{"compound": "perovskite KCoF3", "method": "DFT (LDA)", "elastic stiffness constant C33 [GPa]": 178, "elastic stiffness constant C44 [GPa]": 31.2, "elastic stiffness constant C66 [GPa]": 31.2}
{"compound": "triclinic AgPd(IO3)3", "space_group": "P-1, #2", "method": "PBE0", "ΔEf [eV atom⁻¹]": -0.22}